Calculated properties

* MoAsF in R3m, uniaxially strained by +1.5% along [11̄00]: DFT-LDA (remark: doubtful) mh* (harmonic average over directions) 1.635 mₑ